{"formula": "an O vacancy in amorphous Ga-Zn oxide (Ga:Zn = 1:5)", "case": "150-atom sample no. 7", "xc": "DD-PBE0 + transition-state theory with r2SCAN prefactors", "remark": "a learned potential made the glass; not checked against measurements; corrected for the glass's own relaxation", "log10 of the defect diffusion coefficient in cm²/s for charge state +2 at 100 °C": -22.8, "log10 of the defect diffusion coefficient in cm²/s for charge state +2 at 200 °C": -18.3, "log10 of the defect diffusion coefficient in cm²/s for charge state +2 at 300 °C": -15.4, "log10 of the defect diffusion coefficient in cm²/s for charge state +2 at 400 °C": -13.4}
{"formula": "sinoite (disilicon dinitride oxide)", "case": "substitutional vanadium impurity at the silicon site, charge 0, spin 1/2, about C1 symmetry, nucleus: N with 2 Si at 1.71 to 1.72 Å and 1 V at 1.84 Å, 1.84 Å from the atom with the most spin", "xc": "DD-PBE0 on HSE06 geometries", "remark": "the sign means little, as η is near 1", "quadrupolar coupling constant CQ for nitrogen-14 [MHz]": 0.71}
{"formula": "fluorite calcium fluoride", "case": "calcium vacancy defect paired with a substitutional titanium impurity at the calcium site, in the lowest-energy configuration along its migration path", "xc": "HSE06", "remark": "a rival form or path lies close; not checked against measurements", "lowest eigenvalue of the elastic dipole tensor in charge state 0 (positive for lattice expansion) [eV]": 2.0, "median of the three elastic dipole tensor eigenvalues for the defect with charge 0 (positive when the crystal tends to expand) [eV]": 3.7, "P1 in the 0 charge state (elastic dipole principal values ordered P1 ≥ P2 ≥ P3, positive for dilatation of the crystal) [eV]": 7.1}
{"formula": "TiN", "sg": "Fm-3m", "case": "randomly placed S atoms on N sites, 12.0 per 100 lattice sites, or 24% of the N sites", "xc": "r2SCAN on PBEsol geometries", "approximate relative contribution of titanium to the PDOS at EF [%]": 92, "approximate relative contribution of nitrogen to the PDOS at EF [%]": 6, "approximate relative contribution of sulfur to the PDOS at EF [%]": 2}
{"formula": "amorphous In-Ga-Zn oxide (In:Ga:Zn = 4:1:1)", "case": "O atom (bonded to 1 In and 2 Ga at 1.80 to 2.08 Å), defect-free, quenched sample 6", "xc": "r2SCAN", "remark": "such values missed their lab check; a learned potential made the glass", "¹⁷O quadrupolar coupling constant C_Q [MHz]": 5.42, "quadrupolar asymmetry parameter ηQ": 0.06}
{"formula": "interstitial H in amorphous In2O3 (in cells of 150 atoms)", "case": "mean over sites", "xc": "DD-PBE0", "remark": "a learned potential made the glass; not checked against measurements", "conduction band minimum minus the (+1/-1) transition level (hydride centers only at charge -1) [eV]": -1.30}
{"formula": "inward diffusion of O at the Si-terminated C49-TiSi2(021) surface", "case": "axes a < c < b, 1.2 O atoms/nm², from its most stable site up to 2.37 Å deep to that 2.37 to 4.73 Å deep", "xc": "BEEF-vdW on rescaled rev-vdW-DF2 geometries", "remark": "not checked against measurements; the real surface would probably be partly covered by its own adatoms; metastable, as a structure with a displaced host atom lies lower", "effective barrier for the overall process, ZPE not included [eV]": 1.07}
{"formula": "polar orthorhombic (space group No. 29) HfO2 co-substituted with Gd (12.5% of cation sites) and Si (6.25% of cation sites) plus compensating O-site vacancies (3.12% of O sites)", "case": "zero pressure, single Hf26Gd4Si2O62 SQS realization, uniform (no nucleation or domain walls) switching through the tetragonal phase", "xc": "r2SCAN+rVV10", "remark": "not checked against measurements; the polar phase is strongly distorted; includes an atom's hop to another site; the tetragonal structure is distorted", "barrier height for polarization switching [meV per formula unit]": 67.8, "energy of the switched state relative to the initial state, with the dopant sites unchanged [meV per formula unit]": 18.8, "half the switched polarization along c [μC/cm2]": 37.1}
{"formula": "baddeleyite (zirconia)", "case": "substitutional strontium impurity at the zirconium site paired with a substitutional nitrogen impurity at the oxygen site, charge +3, at a 3-fold site of O, C1 symmetry, local vibrational mode: the highest of 2", "xc": "RPBE at r2SCAN's lattice", "remark": "its lab check passed, but had no case like this", "harmonic wavenumber [1/cm]": 1208}
{"formula": "reconstructed fluorinated wurtzite ZnO(10-10) surface bearing F, after replacement of 4.5 O atoms per nm² with 2 F each", "case": "reaction O(surface) + F2(g) → 2 F(surface) + 1/2 O2(g), cell area 1.34 nm²", "xc": "rev-vdW-DF2//r2SCAN+rVV10", "remark": "not checked against measurements; a rebuilt layer, which a real surface needn't reach", "ΔEr averaged over coverage from 0 to this value [eV]": -3.83}
{"formula": "Rh(C2H4)2(acac) adsorbed on Rh(111) precovered with 6.4 CH3 per nm²", "case": "1.57 nm² cell, acac: acetylacetonate", "xc": "r2SCAN+rVV10//rev-vdW-DF2", "remark": "the same calculation in rev-vdW-DF2 missed its lab check on clean surfaces; it may split as it lands; the slab's lower magnetic state isn't used; it binds differently on the clean surface", "change in adsorbate binding energy from the clean surface (positive = weakened, negative = strengthened) [eV]": 2.08}
{"formula": "rocksalt CaO with 1 Ca replaced by Ba in a supercell of 16 formula units", "case": "σ = 0, SG Im-3m, axes labelled so that apc ≤ bpc ≤ cpc", "xc": "PBEsol on r2SCAN+rVV10 geometries", "remark": "not checked against measurements", "site-averaged aa component of the O Born effective charge tensor [e]": -2.39, "mean Born charge of oxygen in the b direction [e]": -2.39, "average dynamical effective charge of oxygen in the c direction [e]": -2.39}
{"formula": "amorphous In-Ga-Zn oxide (In:Ga:Zn = 5:1:3)", "case": "In atom (bonded to 6 O; to 5 O without the defect; 2.70 Å from the defect) at interstitial H (charge -1; as a hydroxyl; nearest metals Zn at 2.4 Å, Zn at 2.5 Å, In at 2.7 Å, In at 3.0 Å and Zn at 3.1 Å)", "xc": "r2SCAN", "remark": "such values missed their lab check, which had only other elements; a learned potential made the glass; it may ionize in a larger cell; metals trap two of the electrons, and in HSE06 such forms are almost never as stable as charge +1", "quadrupole coupling constant C_Q of ¹¹⁵In [MHz]": -110, "quadrupolar asymmetry parameter ηQ": 0.72}
{"formula": "the transition state in the aqueous cleavage of the Ga-N bond of Ga(OH)F(H2O)-NHGa(OH)2(H2O) (a cluster model of GaN) by acid hydrolysis with H3O⁺", "case": "3 further explicit waters, etchant at 1 mol/L, hydrolysis; at this point: Ga-N breaks and H transfer", "xc": "B3LYP-D4/C-PCM", "gallium–nitrogen separation along the bond to the leaving group [angstrom]": 2.907, "imaginary frequency magnitude [1/cm]": 135}
{"formula": "Ni3Al", "sg": "Pm-3m", "case": "randomly placed Al vacancies, 12.0 per 100 lattice sites, or 48% of the Al sites, begun with parallel moments", "xc": "LDA on PBEsol geometries", "remark": "any ferromagnetism of this host is weak, and may not be real; the lattice partly rebuilt itself on relaxing; a cell changed shape, which a film might not allow", "DOS at EF [states/(eV atom)]": 1.4}
{"formula": "alpha-alumina", "case": "substitutional germanium impurity at the aluminum site paired with a substitutional fluorine impurity at the oxygen site, charge -1, spin 1/2, about C1 symmetry, nucleus: O with 4 Al at 1.88 to 1.96 Å, 2.91 Å from the atom with the most spin", "xc": "HSE06", "remark": "this charge is never the stable one", "¹⁷O Fermi contact term [MHz]": -55.5, "¹⁷O anisotropic HFCC A_aniso (A∥ = A_iso + 2A_aniso) [MHz]": -5.36, "oxygen-17 quadrupole coupling constant (QCC) [MHz]": 2.65, "electric field gradient asymmetry parameter": 0.21, "spin-up minus spin-down electron count in the atom's Voronoi cell [electrons]": 0.054, "s-orbital spin population in the atom's PAW sphere [electrons]": 0.006}